Calculations on CuSrSi [P2_1/c, No. 14] with r2SCAN yield a ρ of 4.40 g/cm3, an energy relative to the most stable decomposition products of 58 meV per atom, a cohesive energy of 3.81 eV per atom and a D(EF) of 0.44 per eV per atom.

With r2SCAN, we obtain for a neutral missing sulfur atom (VS) in Mo3Na2S4 [P-1, No. 2] a change in total supercell magnetisation on introducing a vacancy of 0.00 Bohr magnetons.

With HSE06, we obtain for NiCuF6 [P-1, No. 2] a magnetic moment per atom of 0.12 Bohr magnetons per atom.

Calculations on MoVZr4C2N2 [Pmma, No. 51] with r2SCAN yield an E_f of -1.21 eV per atom.

Calculations on AlSc [R-3m, No. 166] with r2SCAN (remark: the magnetic order is undecided) yield a highest magnetic moment on any atom of 0.22 Bohr magnetons, a μ0M of 0.08 T, an absolute DOS spin polarization at EF of 16 % and a lowest energy among non-FM spin configurations, referenced to FM of 1 meV per magnetic atom.

Calculations on Ni11Ge2Se4 [P4mm, No. 99] with r2SCAN+rVV10 (remark: the magnetic order is undecided) yield a highest magnetic moment on any atom of 0.29 Bohr magnetons, a μ0M of 0.00 T, an absolute DOS spin polarization at EF of 12 % and a lowest energy among non-FM spin configurations, referenced to FM of -2 meV per magnetic atom.

With r2SCAN, we obtain for the (010) surface of InCl [Cmcm] an E_vac − E_VBM of 4.53 eV.

Calculations on LuGdRb2O4 [P2/m, No. 10] with HSE06 yield a calculated band gap of 4.88 eV.

With r2SCAN+rVV10, we obtain for SnCa5Li10Si4S20 [I222, No. 23] a ρ of 2.44 g/cm3 and a cohesive energy of 4.29 eV per atom.

With r2SCAN, we obtain for Si39C41 [I-4, No. 82] a volume per atom of 10.2 Å³/atom.

With r2SCAN, we obtain for Sc3ReC4 [Immm] a volume per atom of 11.6 Å³/atom.

Calculations on CaRb4Cl6 [R-3c, No. 167] with r2SCAN+rVV10 yield a volume per atom of 31.8 Å³/atom.

Calculations on the (103) face of Mo2W2Ta [I4/mmm, No. 139] with r2SCAN yield an E_surf of 3.66 J/m^2.

Calculations on ZnRu3Ge2 [Cmmm, No. 65] with r2SCAN yield an E_f of -0.18 eV per atom.

Calculations on InCu2Ta2 [P4/nmm, No. 129] with r2SCAN yield a calculated band gap of 0.00 eV.

With r2SCAN, we obtain for AlScMgCa2SiO8 [P2_1/m, No. 11] a ρ of 3.14 g/cm3, an energy relative to the most stable decomposition products of 29 meV per atom and a cohesive energy of 6.27 eV per atom.